Si2CGe in P3m1, #156, neutral Si monovacancy (site 1 of 4), 32-atom supercell, elemental reference states; PBEsol (remark: doubtful); formation energy: 0.3 eV
In6P5As in C222, #21, neutral P monovacancy (site 1 of 3), 24-atom supercell, elemental reference states; r2SCAN; formation energy: 2.8 eV
Hf2CN in C2/m, #12, neutral Hf monovacancy (site 1 of 3), 24-atom supercell, elemental reference states; PET-MAD-S 1.6 (machine-learned potential); formation energy: 6.2 eV
rock-salt TlBr in Fm-3m, neutral Tl vacancy, 32-atom cell, Br-rich; PET-OMat-S (machine-learned potential); formation energy: -0.4 eV